Computed values

According to DFT (r2SCAN), an O atom (bonded to 2 Ga and 1 Zn at 1.84 to 1.93 Å) in amorphous InGaZnO4 of low density (5.24 g/cm³) (defect-free, quenched sample 5) (remark: such values missed their lab check; a learned potential made the glass) has a quadrupole coupling C_Q of ¹⁷O of 5.51 MHz and a field-gradient asymmetry η of 0.66.